## Hf2Pb [I4/mcm, tetragonal]
OFR2 results
volume: 22.4 Å³/atom

## CsK2Co3Se6 [C2/m]
PBEsol+U results
volume: 21.5 Å³/atom

## Cu2CdSiSe4 [Pmn21], -1% uniaxial strain along [100]
DFT (r2SCAN) results
volume: 22.3 Å³/atom

## In2Al2NP3 [Amm2], -4.5% biaxial strain in the (001) plane
MACE-MPA-0+D3(BJ) (machine-learned potential) results
volume: 18.9 Å³/atom